Computed values

According to DFT-HSE06, CsHg2TlSe4 (space group I222) has an onset of the high-absorption region (α ≥ 10/μm) of 2.759 eV, a reflectance at 589 nm of 21.97 %, a refractive index at a wavelength of 589 nm of 2.764, an absorption index k at 589 nm of 0.006, a refractive index at a wavelength of 193 nm of 1.680 and an absorption index k at 193 nm of 1.237.
At the BEEF-vdW level, Fe3PtPdNi7 (space group Pmm2) shows a D(E) averaged from about 0.4 eV below to about 0.4 eV above E_F of 0.918 states/eV per atom, a spin polarization near the Fermi level of -63.21 % and a maximum site-projected spin moment of 3.017 μB.
According to r2SCAN+D3(BJ)-ATM, SrIn2P2(11-20) surface (space group R-3m) (6.1 Å thick film) (remark: doubtful: the gap is so narrow that the bands may be crossed or inverted) has a computed minimum direct band gap of 0.065 eV.
At the DFT-r2SCAN level, a film, in (100) orientation, of Sc5SiSe4 (thickness ≈ 9 Å, indexed as {310} in the underlying cubic cell, S substituted for the outermost Se) shows a vacuum work function of 2.9 eV.
According to WC, D022 Pd3In (remark: doubtful: the average over energy may be far from the value at the Fermi level itself, and can even change the other way) has a D(E) averaged from about 0.4 eV below to about 0.4 eV above E_F of 0.602 states/eV per atom.
According to DFT (LDA), Mn3Ga2Al(100) surface (space group Cmmm) (7.6 Å thick film) has a maximum site-projected spin moment of 3.443 μB.
According to vdW-DF-C09, La2Bi2O4I3Br (space group I4mm) has an average electron effective mass of 0.25 m₀.
At the DFT-PBEsol level, In2Al2PSb3 (space group Pm) shows a computed E_gap (HOMO-LUMO) of 0.000 eV.
At the DFT-PBEsol level, Na2Li2V4SeS7 (space group Cm) shows an average volume per atom of 15 Å^3/atom.
According to DFT-PBEsol, a neutral V_Te center in Hf2BTe (space group R-3m) (28-atom supercell, elemental reference states) has a formation energy of 2.5 eV.
At the HISS level, a 2D sheet of aluminium sulfide shows an electron affinity of 3.4 eV.
According to SCAN+rVV10, a 2D sheet of CaPS3 (space group R-3) (layer count 1) has an IP of 7.1 eV.